DFT results

## Sc4AlN3 [P63/mmc], wavelength: 450, thickness: 10
DFT-r2SCAN results
lowest plasma energy E_p over electric-field directions: 1.00 eV
median-to-maximum ratio of the plasma frequencies along the three principal axes: 1
R(450 nm): 29 %
plasmonic figure of merit −ε′/ε″ at 450 nm: 0.00
CIELAB lightness: 63
CIE a*: 4

## SrTa2Ir2 [I4/mmm], wavelength: 633, thickness: 10
DFT-r2SCAN results
lowest plasma energy E_p over electric-field directions: 2.84 eV
median-to-maximum ratio of the plasma frequencies along the three principal axes: 1
R(633 nm): 42 %
plasmonic figure of merit −ε′/ε″ at 633 nm: 0.00
CIELAB lightness: 70
CIE a*: 3